Relaxed structures from a DFT study of interstitial In near the interface of amorphous Al2O3 on amorphous InGa3Zn2O8

They can include metastable forms and reference structures, such as a clean host or a free molecule. Learned potentials proposed many of the starting structures, and made any amorphous part.

A periodic cell (Al52Ga30In11O158Zn20, charge +3), relaxed in HSE06:
271
Lattice="11 0 0 0 11 0 0 0 25.3497" pbc="T T T"
Ga 8.37 3.859 0.206
O 7.854 9.358 0.212
O 0.233 9.914 0.243
In 2.532 3.91 0.354
Zn 3.579 0.732 0.633
Zn 7.497 0.3 0.653
Ga 5.554 5.155 0.908
O 5.905 7.135 0.879
Ga 9.563 9.07 0.91
Ga 3.192 7.285 1.009
O 8.901 5.43 1.14
O 3.703 5.492 1.067
O 5.781 3.153 1.187
In 10.89 6.163 1.177
O 1.385 7.729 1.188
O 9.011 2.779 1.576
Zn 10.97 2.893 1.64
O 0.349 0.982 1.732
O 2.948 2.349 1.659
O 3.224 10.172 1.699
Zn 1.372 9.836 1.855
O 8.96 10.524 2.122
O 6.288 0.372 2.175
O 9.839 7.771 2.338
O 0.692 4.528 2.363
Ga 6.005 2.097 2.632
O 3.914 7.824 2.659
O 5.966 5.42 2.778
Zn 8.31 6.381 2.773
Ga 5.649 7.264 2.825
Ga 10.236 0.406 3.102
Zn 8.717 3.539 3.264
O 7.241 7.947 3.3
Ga 2.769 2.09 3.438
Ga 3.794 9.982 3.388
In 7.288 9.982 3.408
O 0.324 9.86 3.576
O 4.606 2.575 3.874
Zn 4.759 4.599 3.947
Ga 10.741 8.077 3.938
O 7.195 2.446 4.023
O 1.035 6.782 3.952
O 2.823 0.437 4.128
Ga 1.207 4.891 4.094
O 8.766 5.146 4.243
O 9.899 1.833 4.275
Zn 2.92 7.156 4.318
O 5.387 9.945 4.306
O 1.66 2.99 4.559
O 3.093 5.174 4.771
O 2.96 9.011 4.924
O 8.58 10.658 4.929
O 4.968 7.241 5.121
Zn 1.556 10.364 5.058
Ga 8.191 1.45 5.269
Ga 5.442 2.413 5.565
O 10.077 8.023 5.645
Zn 10.766 2.846 5.732
O 5.88 4.243 5.742
Ga 4.707 8.949 5.705
O 0.466 4.713 5.852
In 7.86 4.851 6.061
O 6.493 1.029 6.167
Zn 4.79 5.877 6.38
O 8.68 2.801 6.529
In 2.405 3.921 6.514
Zn 10.65 6.319 6.614
In 9.062 9.547 6.636
O 3.968 2.459 6.74
O 0.575 10.352 6.672
O 7.081 9.093 7.126
O 4.554 9.827 7.29
O 0.956 2.47 7.404
O 9.03 5.695 7.46
O 1.253 7.089 7.484
Ga 6.27 10.711 7.595
Zn 1.596 0.617 7.684
Ga 0.799 8.806 7.711
O 3.573 5.206 7.84
O 6.14 6.102 7.774
O 8.625 0.201 8.07
Ga 4.387 1.897 8.428
In 7.975 2.247 8.491
O 10.068 8.947 8.489
O 6.082 1.264 8.704
In 6.335 7.927 8.731
Zn 2.587 6.696 8.845
O 3.179 0.624 8.87
Ga 5.24 4.91 8.886
O 1.965 9.446 8.929
Ga 0.238 2.73 9.108
Ga 3.841 9.643 9.143
Zn 8.609 5.203 9.277
O 6.908 3.937 9.363
O 9.55 3.252 9.534
O 4.251 7.784 9.525
O 5.769 9.88 9.53
O 0.133 0.869 9.577
O 4.353 3.248 9.661
Ga 9.542 10.859 9.677
O 1.462 3.896 9.868
O 7.848 7.286 9.925
Ga 9.572 7.919 9.94
Zn 1.742 10.976 10.265
O 10.017 6.216 10.36
Zn 6.399 0.33 10.594
O 8.25 1.012 10.571
O 5.32 5.687 10.587
O 1.899 6.887 10.687
Ga 2.864 3.156 10.807
O 9.812 9.486 11.001
In 0.603 5.349 11.247
O 3.062 9.77 11.176
Ga 4.649 7.219 11.345
O 2.262 1.536 11.436
In 5.877 3.888 11.429
In 9.227 2.474 11.713
Zn 7.779 6.586 11.826
Ga 2.122 8.299 11.867
O 5.348 1.15 12.018
O 3.748 4.062 12.064
O 7.909 4.521 12.081
O 6.179 7.781 12.127
O 10.852 3.587 12.153
Zn 3.671 0.201 12.389
O 10.326 0.945 12.849
O 3.544 7.542 12.824
Ga 1.094 1.385 12.904
Ga 9.911 9.224 12.886
O 0.637 8.377 13.008
O 8.54 7.977 13.09
O 0.659 5.662 13.318
Ga 6.295 1.551 13.549
O 6.009 3.505 13.537
O 2.086 10.947 13.515
O 8.096 2.096 13.621
Ga 6.829 8.596 13.64
Al 7.845 4.066 13.848
Zn 4.036 4.03 13.863
Al 0.178 4.073 13.919
O 6.619 10.421 13.938
O 1.403 2.759 14.009
Al 0.712 7.093 14.29
O 9.725 10.053 14.519
O 9.515 4.05 14.584
Ga 9.482 0.939 14.669
O 7.475 5.621 14.725
Al 3.808 7.521 14.661
O 4.256 5.729 14.916
O 5.812 7.696 15.009
O 3.478 9.27 15.093
O 2.168 6.861 15.191
Al 2.13 10.451 15.198
O 5.565 1.45 15.277
O 10.36 7.301 15.356
O 3.308 3.482 15.586
Al 5.889 5.863 15.607
Al 6.514 10.975 15.621
Al 8.772 6.527 15.693
Al 1.526 2.544 15.821
O 0.856 4.337 15.77
Al 2.547 5.203 15.847
O 10.586 1.966 15.867
O 8.152 0.435 16.036
O 2.354 0.988 16.028
Al 10.008 9.005 16.012
O 0.76 9.647 16.023
O 8.287 8.251 16.069
Al 4.811 2.777 16.265
Al 9.84 3.605 16.393
O 5.869 4.189 16.439
O 5.778 9.777 16.596
Al 6.653 8.219 16.79
Al 4.124 9.28 16.76
O 9.043 5.225 16.894
O 8.153 2.928 16.979
O 6.766 6.404 17.144
O 4.187 7.59 17.072
Al 7.381 4.49 17.352
Al 8.082 1.298 17.582
O 2.637 5.331 17.587
O 2.968 10.205 17.578
O 4.37 2.006 17.726
O 1.634 2.61 17.751
Al 1.227 9.634 17.759
Al 2.767 1.035 17.914
O 10.282 9.15 18.06
O 10.419 3.505 18.18
Al 2.964 6.979 18.175
O 1.503 7.972 18.228
O 6.615 0.644 18.313
Al 1.31 4.359 18.383
O 9.49 0.871 18.529
Al 0.044 1.843 18.539
O 6.968 8.54 18.503
O 1.022 0.239 18.55
O 0.23 5.742 18.594
Al 9.573 5.083 18.96
Al 7.367 6.845 18.972
Al 10.868 7.444 18.96
O 7.603 4.83 19.074
O 9.114 6.887 19.078
Al 5.211 1.57 19.242
Al 9.568 10.274 19.333
Al 6.472 10.069 19.411
O 4.811 9.36 19.634
O 3.475 0.92 19.671
O 3.557 6.8 19.798
O 6.049 2.931 20.138
O 2.013 4.259 20.081
O 6.06 6.458 20.111
O 0.61 1.914 20.232
O 8.074 10.13 20.214
Al 1.119 0.158 20.454
Al 6.232 4.715 20.539
O 5.811 0.475 20.616
Al 5.003 7.85 20.638
O 2.212 9.727 20.586
O 9.882 4.704 20.673
O 0.296 7.491 20.675
O 10.573 10.322 20.735
Al 3.877 10.464 20.676
Al 3.045 5.514 20.858
Al 1.429 3.033 21.248
O 4.479 4.641 21.441
Al 6.668 1.824 21.481
Al 0.151 5.82 21.536
Al 1.826 8.146 21.536
O 6.343 8.646 21.582
O 8.341 2.354 21.95
O 3.699 8.169 21.909
Al 7.718 9.602 21.875
O 7.274 4.888 22.03
O 1.895 6.258 21.95
Al 8.957 4.215 22.133
O 1.117 0.409 22.245
O 2.8 2.441 22.247
O 0.531 3.989 22.382
O 4.016 10.912 22.48
Al 10.73 10.191 22.555
Al 4.235 3.382 22.66
O 9.204 9.071 22.683
O 7.201 0.107 22.846
O 5.718 2.45 22.84
O 9.893 6.02 22.77
Al 2.583 0.813 23.026
O 0.899 8.838 23.024
Al 8.541 1.38 23.439
Al 6.661 5.755 23.452
Al 9.338 7.481 23.495
Al 4.262 7.915 23.528
Al 5.475 10.779 23.516
O 5.112 6.429 23.625
O 10.043 0.499 23.832
O 9.329 3.749 23.919
Al 0.087 3.98 24.043
O 7.678 7.109 23.977
O 5.448 9.127 24.181
O 4.124 3.478 24.417
O 2.138 0.566 24.675
Al 5.783 2.575 24.744
O 2.91 8.023 24.664
O 7.595 1.915 24.848
O 6.704 4.538 24.806
Al 1.073 8.416 24.766
O 5.189 0.849 24.892
O 0.969 5.16 25
O 10.306 7.709 24.969
Al 6.685 8.158 25.021
O 0.564 2.612 25.061
Al 0.422 0.772 25.175

A periodic cell (Al52Ga30In11O158Zn20, charge +3), relaxed in HSE06:
271
Lattice="11 0 0 0 11 0 0 0 25.3497" pbc="T T T"
Ga 8.366 3.88 0.21
O 7.86 9.363 0.202
O 0.233 9.921 0.24
In 2.529 3.92 0.347
Zn 7.519 0.303 0.647
Zn 3.571 0.739 0.627
O 5.871 7.167 0.843
Ga 5.547 5.167 0.896
Ga 9.568 9.077 0.91
O 3.7 5.508 1.045
Ga 3.209 7.309 0.991
O 8.906 5.454 1.139
O 5.778 3.164 1.178
In 10.903 6.173 1.181
O 1.398 7.736 1.169
O 2.957 2.359 1.646
O 9.008 2.814 1.588
O 0.35 0.987 1.73
Zn 10.969 2.899 1.654
O 3.233 10.165 1.675
Zn 1.376 9.873 1.851
O 8.975 10.539 2.112
O 6.302 0.383 2.154
O 9.86 7.784 2.339
O 0.706 4.535 2.366
Ga 6.029 2.105 2.618
O 5.979 5.45 2.749
O 3.919 7.841 2.652
Zn 8.325 6.41 2.783
Ga 5.66 7.294 2.801
Ga 10.246 0.415 3.114
Zn 8.708 3.615 3.264
O 7.252 7.98 3.256
Ga 2.805 2.092 3.424
Ga 3.805 9.979 3.368
In 7.302 10.012 3.405
O 0.34 9.874 3.577
O 4.636 2.566 3.873
Zn 4.806 4.605 3.945
Ga 10.766 8.091 3.935
O 7.232 2.462 3.988
O 1.058 6.794 3.953
O 2.819 0.431 4.089
Ga 1.257 4.899 4.086
O 9.954 1.863 4.275
O 8.744 5.2 4.278
Zn 2.946 7.176 4.317
O 5.4 9.971 4.277
O 1.724 3.001 4.56
O 3.134 5.2 4.753
O 2.972 9.023 4.933
O 8.618 10.687 4.911
O 5.01 7.308 5.119
Zn 1.572 10.378 5.063
Ga 8.258 1.504 5.233
Ga 5.485 2.43 5.566
O 10.109 8.046 5.645
O 5.885 4.258 5.692
Ga 4.717 9.009 5.715
Zn 10.734 2.918 5.785
O 0.532 4.725 5.845
In 7.827 4.959 6.119
O 6.607 1.108 6.175
Zn 4.792 5.951 6.365
O 8.735 2.863 6.507
In 2.465 3.865 6.471
Zn 10.718 6.338 6.584
In 9.119 9.587 6.631
O 0.604 10.354 6.688
O 4.054 2.451 6.793
O 4.583 10.18 7.111
O 7.135 9.127 7.162
O 0.984 2.483 7.425
O 9.133 5.716 7.457
Ga 6.334 10.76 7.524
O 6.32 6.019 7.631
O 1.248 7.092 7.554
Zn 1.62 0.631 7.691
O 3.661 5.098 7.795
Ga 0.831 8.819 7.755
O 8.751 0.251 8.051
In 8.052 2.239 8.448
Ga 4.449 1.885 8.489
O 4.269 7.831 8.498
O 10.096 9.002 8.523
O 6.148 1.23 8.725
Ga 5.329 4.886 8.74
Zn 2.724 6.703 8.737
In 6.354 7.853 8.71
O 3.187 0.666 8.881
O 2.01 9.49 8.943
Ga 3.897 9.627 8.859
Ga 0.324 2.748 9.15
O 6.968 3.921 9.263
Zn 8.865 5.204 9.263
O 9.616 3.273 9.523
O 5.722 9.788 9.544
O 0.21 0.901 9.684
Ga 9.614 10.872 9.684
O 4.459 3.187 9.82
O 1.555 3.928 9.884
O 7.902 7.208 9.928
Ga 9.595 7.94 9.951
Zn 1.883 0.019 10.302
O 10.292 6.306 10.266
O 5.282 5.705 10.406
Zn 6.421 0.254 10.566
O 8.285 1.018 10.557
O 2.433 6.834 10.809
Ga 2.941 3.25 10.894
O 9.771 9.49 11.024
In 6.068 3.916 11.236
O 3.089 9.778 11.24
In 0.792 5.409 11.268
O 2.385 1.625 11.541
In 9.294 2.467 11.694
Ga 4.2 6.444 11.782
Zn 7.626 6.553 11.78
O 5.376 1.105 11.99
O 7.979 4.512 12.03
Ga 2.221 8.38 12
O 10.875 3.658 12.118
O 3.535 4.545 12.093
O 5.873 7.211 12.357
Zn 3.745 0.141 12.455
O 10.34 0.995 12.89
Ga 1.136 1.346 12.93
Ga 9.818 9.126 12.886
O 8.366 7.963 12.99
O 0.591 8.309 12.95
O 3.385 7.505 13.138
O 5.921 3.562 13.339
O 0.808 5.634 13.335
Ga 6.255 1.658 13.482
O 2.095 10.896 13.541
O 8.054 2.153 13.591
Ga 6.61 8.408 13.588
Al 7.884 4.08 13.802
Al 0.199 4.067 13.889
Zn 4.028 4.071 13.851
O 6.483 10.231 13.856
O 1.401 2.744 14.01
Al 0.765 7.079 14.289
O 9.701 10.009 14.493
O 9.537 4.073 14.555
Ga 9.478 0.907 14.666
O 7.455 5.579 14.721
O 4.204 5.704 15.014
Al 3.745 7.521 14.961
O 5.796 7.64 15.131
O 5.535 1.421 15.183
O 10.329 7.275 15.249
O 3.496 9.307 15.213
Al 2.132 10.433 15.244
O 2.084 6.841 15.384
Al 6.457 10.887 15.483
O 3.297 3.44 15.557
Al 5.874 5.818 15.631
Al 8.777 6.48 15.668
Al 1.494 2.518 15.823
O 0.83 4.296 15.786
O 8.076 0.421 15.946
O 10.566 1.944 15.854
Al 2.514 5.148 15.883
O 2.326 0.978 16.042
Al 10 8.959 15.985
O 0.735 9.621 16.027
O 8.312 8.188 16.105
Al 4.789 2.722 16.24
Al 9.839 3.589 16.381
O 5.873 4.119 16.401
O 5.8 9.769 16.615
Al 6.676 8.194 16.793
O 9.032 5.199 16.885
Al 4.146 9.32 16.907
O 8.154 2.893 16.953
O 4.086 7.588 17.039
O 6.732 6.348 17.173
Al 7.373 4.446 17.348
Al 8.028 1.249 17.532
O 2.624 5.268 17.62
O 2.909 10.215 17.624
O 4.36 1.955 17.704
O 1.608 2.589 17.759
Al 1.181 9.618 17.776
Al 2.732 1.036 17.932
O 10.26 9.125 18.066
O 10.4 3.492 18.183
Al 2.889 6.94 18.16
O 6.603 0.622 18.345
O 1.462 7.96 18.253
Al 1.277 4.327 18.407
O 9.462 0.851 18.464
Al 0.004 1.827 18.541
O 6.94 8.491 18.52
O 0.968 0.227 18.562
O 0.212 5.727 18.603
Al 9.556 5.057 18.971
Al 7.342 6.795 18.975
Al 10.83 7.428 18.979
O 7.59 4.782 19.076
O 9.087 6.852 19.092
Al 5.207 1.529 19.229
Al 9.569 10.284 19.314
O 4.729 9.347 19.526
Al 6.452 9.988 19.494
O 3.438 0.927 19.678
O 3.535 6.774 19.767
O 6.032 2.888 20.144
O 1.988 4.243 20.096
O 6.034 6.421 20.117
O 0.575 1.912 20.234
O 8.089 10.176 20.202
Al 1.102 0.158 20.455
Al 6.209 4.674 20.541
O 5.75 0.427 20.625
Al 4.957 7.833 20.554
O 2.189 9.724 20.588
O 9.874 4.687 20.684
O 0.267 7.477 20.691
O 10.559 10.319 20.734
Al 3.861 10.456 20.659
Al 3.034 5.497 20.853
Al 1.409 3.015 21.259
O 4.463 4.613 21.429
O 6.336 8.747 21.363
Al 6.654 1.774 21.481
Al 0.145 5.804 21.549
Al 1.805 8.145 21.529
Al 7.725 9.625 21.848
O 8.327 2.349 21.937
O 1.895 6.261 21.944
O 3.705 8.172 21.866
O 7.26 4.872 22.026
Al 8.935 4.192 22.126
O 1.094 0.416 22.245
O 2.784 2.43 22.253
O 0.532 3.99 22.391
O 3.987 10.898 22.478
Al 10.716 10.195 22.552
Al 4.226 3.361 22.654
O 9.186 9.07 22.677
O 7.189 0.124 22.816
O 5.706 2.424 22.837
O 9.889 6.008 22.787
Al 2.565 0.804 23.025
O 0.888 8.841 23.02
Al 8.544 1.408 23.441
Al 6.653 5.755 23.437
Al 9.338 7.481 23.492
Al 4.256 7.917 23.493
Al 5.459 10.8 23.495
O 5.104 6.431 23.572
O 10.029 0.503 23.834
O 9.315 3.724 23.913
O 7.663 7.124 23.941
Al 0.072 3.984 24.047
O 5.481 9.123 24.093
O 4.125 3.48 24.41
O 2.921 8.045 24.642
O 2.125 0.57 24.675
Al 5.773 2.568 24.745
O 7.585 1.918 24.848
O 6.706 4.559 24.803
Al 1.074 8.426 24.763
O 5.178 0.843 24.886
O 0.96 5.164 24.998
O 10.302 7.718 24.966
Al 6.688 8.175 25
O 0.552 2.619 25.066
Al 0.412 0.78 25.177

A periodic cell (Al52Ga30In11O158Zn20, charge +2, net moment 1 μB), relaxed in HSE06:
271
Lattice="11 0 0 0 11 0 0 0 25.3497" pbc="T T T"
Ga 8.368 3.883 0.218
O 7.867 9.366 0.212
O 0.236 9.922 0.233
In 2.534 3.938 0.373
Zn 7.559 0.318 0.647
Zn 3.576 0.744 0.622
Ga 5.558 5.206 0.923
O 5.874 7.172 0.903
Ga 9.577 9.073 0.908
Ga 3.22 7.327 1.006
O 3.703 5.523 1.072
O 5.778 3.176 1.188
O 8.918 5.449 1.152
In 10.913 6.172 1.186
O 1.4 7.734 1.176
O 2.956 2.355 1.644
O 9.003 2.809 1.595
O 3.238 10.154 1.646
O 0.357 0.973 1.74
Zn 10.963 2.885 1.662
Zn 1.374 9.924 1.851
O 6.317 0.379 2.129
O 8.993 10.544 2.103
O 0.73 4.52 2.349
O 9.859 7.783 2.331
Ga 6.037 2.094 2.609
O 3.915 7.858 2.673
O 5.974 5.443 2.785
Zn 8.323 6.4 2.79
Ga 5.647 7.281 2.939
Ga 10.25 0.405 3.139
Zn 8.707 3.598 3.283
O 7.272 7.976 3.271
Ga 3.805 9.933 3.341
Ga 2.811 2.067 3.421
In 7.315 10.008 3.38
O 0.353 9.866 3.582
O 4.641 2.532 3.864
Zn 4.795 4.558 3.942
O 1.041 6.776 3.935
Ga 10.765 8.089 3.923
O 7.232 2.434 3.987
O 2.813 0.392 4.052
Ga 1.266 4.878 4.078
O 5.408 9.961 4.24
O 9.96 1.868 4.272
O 8.725 5.187 4.287
Zn 2.913 7.173 4.32
O 1.744 2.994 4.549
O 3.138 5.211 4.739
O 8.643 10.678 4.88
O 3 9 4.952
O 5.066 7.302 5.063
Zn 1.598 10.357 5.08
Ga 8.258 1.483 5.24
Ga 5.49 2.394 5.564
O 10.104 8.035 5.625
O 5.875 4.227 5.69
Ga 4.769 9.008 5.697
Zn 10.716 2.917 5.805
O 0.534 4.713 5.829
In 7.804 4.949 6.14
O 6.611 1.074 6.177
Zn 4.784 5.941 6.321
O 8.745 2.848 6.494
In 2.458 3.853 6.478
Zn 10.721 6.331 6.562
In 9.098 9.556 6.611
O 4.027 2.412 6.744
O 0.602 10.34 6.68
O 7.114 9.091 7.117
O 4.601 10.151 7.103
O 0.978 2.479 7.418
O 9.135 5.733 7.431
O 1.26 7.094 7.51
O 6.278 6.046 7.602
Ga 6.355 10.732 7.585
Zn 1.573 0.616 7.73
O 3.646 5.123 7.751
Ga 0.826 8.811 7.752
O 8.714 0.212 8.016
Ga 4.43 1.864 8.445
In 8.056 2.22 8.436
O 10.086 8.989 8.51
O 4.276 7.826 8.588
O 6.14 1.254 8.721
Ga 5.312 4.875 8.731
Zn 2.712 6.705 8.73
In 6.362 7.847 8.713
O 3.198 0.618 8.866
Ga 3.898 9.63 8.854
O 2.002 9.46 8.952
O 7.029 3.973 9.09
Ga 0.326 2.735 9.157
Zn 8.864 5.191 9.23
O 9.616 3.252 9.517
O 5.768 9.83 9.494
O 0.229 0.86 9.609
O 4.418 3.219 9.693
Ga 9.618 10.834 9.653
O 1.557 3.918 9.862
O 7.915 7.204 9.919
Ga 9.615 7.912 9.951
O 10.322 6.276 10.221
Zn 1.893 0.001 10.315
O 5.329 5.609 10.437
O 8.315 0.956 10.525
Zn 6.406 0.308 10.594
O 2.428 6.804 10.788
Ga 2.977 3.256 10.859
O 9.821 9.461 11.012
In 6.251 3.78 11.153
In 0.798 5.365 11.265
O 3.083 9.756 11.254
O 2.369 1.637 11.5
In 9.226 2.474 11.692
Ga 4.226 6.386 11.762
Zn 7.627 6.54 11.775
Ga 2.224 8.331 11.973
O 5.323 1.039 12.058
O 10.889 3.594 12.111
O 3.432 4.554 12.103
O 8.061 4.591 12.083
O 5.876 7.222 12.329
Zn 3.711 0.103 12.505
O 10.313 1.003 12.871
Ga 1.1 1.406 12.873
Ga 9.828 9.126 12.875
O 8.383 7.958 12.982
O 0.605 8.305 12.958
O 3.393 7.46 13.113
O 0.74 5.63 13.329
Ga 6.226 1.759 13.466
O 5.957 3.645 13.455
O 2.029 10.935 13.518
O 8.052 2.162 13.623
Ga 6.62 8.392 13.569
Zn 4.047 4.094 13.828
Al 7.869 4.114 13.826
Al 0.175 4.054 13.88
O 6.508 10.191 13.853
O 1.383 2.745 14.025
Al 0.744 7.069 14.284
O 9.711 10.018 14.481
Ga 9.466 0.924 14.643
O 9.532 4.077 14.581
O 7.466 5.607 14.765
Al 3.731 7.507 14.924
O 4.201 5.704 15.031
O 5.782 7.643 15.123
O 5.538 1.427 15.177
O 3.443 9.309 15.159
Al 2.077 10.449 15.2
O 10.329 7.287 15.273
O 2.076 6.828 15.362
Al 6.468 10.896 15.441
O 3.295 3.439 15.55
Al 5.87 5.823 15.643
Al 8.778 6.497 15.695
Al 1.494 2.512 15.825
O 0.827 4.292 15.813
O 8.082 0.415 15.946
O 10.559 1.938 15.869
Al 2.516 5.143 15.884
O 2.321 0.963 16.047
Al 9.99 8.978 15.974
O 0.722 9.636 16.04
O 8.305 8.209 16.109
Al 4.794 2.731 16.229
Al 9.851 3.598 16.385
O 5.865 4.135 16.441
O 5.778 9.798 16.589
Al 6.654 8.216 16.769
Al 4.119 9.341 16.819
O 9.037 5.21 16.912
O 8.159 2.905 16.962
O 4.078 7.618 17.022
O 6.728 6.374 17.184
Al 7.374 4.455 17.358
Al 8.045 1.256 17.514
O 2.627 5.285 17.623
O 4.363 1.962 17.698
O 2.935 10.208 17.651
O 1.614 2.587 17.764
Al 1.19 9.627 17.781
Al 2.74 1.034 17.931
O 10.263 9.133 18.089
O 10.407 3.496 18.192
Al 2.904 6.96 18.162
O 1.465 7.965 18.25
O 6.61 0.645 18.334
Al 1.273 4.337 18.395
O 9.454 0.846 18.486
Al 0.007 1.827 18.542
O 6.934 8.532 18.494
O 0.979 0.232 18.57
O 0.209 5.738 18.609
Al 9.549 5.074 18.966
Al 7.337 6.833 18.958
Al 10.831 7.443 18.974
O 7.59 4.799 19.083
O 9.082 6.874 19.091
Al 5.202 1.566 19.233
Al 9.547 10.271 19.334
Al 6.459 10.071 19.399
O 4.792 9.365 19.62
O 3.457 0.94 19.682
O 3.54 6.8 19.776
O 6.022 2.928 20.14
O 1.989 4.25 20.09
O 6.042 6.451 20.109
O 0.575 1.915 20.239
O 8.054 10.118 20.215
Al 1.092 0.161 20.463
Al 6.217 4.711 20.54
O 5.785 0.471 20.62
Al 4.985 7.849 20.624
O 2.195 9.737 20.595
O 9.867 4.702 20.681
O 0.266 7.499 20.688
O 10.543 10.334 20.747
Al 3.865 10.475 20.674
Al 3.027 5.514 20.843
Al 1.405 3.029 21.256
O 4.459 4.645 21.436
Al 6.647 1.824 21.48
Al 0.132 5.823 21.538
Al 1.807 8.151 21.537
O 6.32 8.641 21.58
O 8.322 2.363 21.947
O 1.879 6.261 21.937
O 3.685 8.166 21.897
Al 7.696 9.598 21.876
O 7.257 4.896 22.035
Al 8.94 4.225 22.14
O 1.097 0.417 22.252
O 2.784 2.445 22.251
O 0.516 3.991 22.391
O 4 10.911 22.483
Al 10.71 10.194 22.563
Al 4.218 3.392 22.661
O 9.183 9.074 22.689
O 7.186 0.116 22.839
O 5.707 2.468 22.838
O 9.871 6.027 22.771
Al 2.57 0.817 23.026
O 0.888 8.844 23.026
Al 8.525 1.391 23.434
Al 6.652 5.77 23.456
Al 9.326 7.487 23.506
Al 4.268 7.93 23.515
Al 5.463 10.793 23.52
O 5.101 6.437 23.62
O 10.021 0.504 23.834
O 9.315 3.761 23.924
O 7.666 7.121 23.993
Al 0.075 3.977 24.053
O 5.453 9.14 24.177
O 4.113 3.499 24.416
O 2.124 0.58 24.673
Al 5.771 2.597 24.75
O 2.918 8.045 24.652
O 7.589 1.93 24.846
O 6.704 4.565 24.818
Al 1.081 8.424 24.77
O 5.17 0.875 24.877
O 0.965 5.16 24.995
O 10.311 7.713 24.967
Al 6.678 8.175 25.047
O 0.533 2.612 25.073
Al 0.409 0.78 25.174
